Na2Zn2SiSe (P4mm, No. 99) / PET-OMAD-S (machine-learned potential) / G_H: 11.74 GPa / polycrystalline Young's modulus (Hill): 31.74 GPa / elastic stiffness c11: 82.67 GPa / elastic stiffness c12: 8.23 GPa / elastic stiffness c13: 22.00 GPa / elastic stiffness c33: 53.06 GPa
GeSb2Se4 (R3m) / PET-OMAD-S (machine-learned potential) (remark: doubtful: it includes the strain energy of another functional's geometry) / formation enthalpy: -0.23 eV/atom